Task: estimate the HSE06 hybrid DFT result for a (100) slab of Ti₂HfC (Cmmm, no. 65) (slab thickness = 11.4 Å).
Answer: calculated band-gap energy 0.00 eV

Q: What does SevenNet-0 (machine-learned potential) give for Ge_{Au} in A15 AuV₃ (Pm3̄n, no. 223) (1 out of 8)?
A: The substitution energy E_sub is -1.42 eV.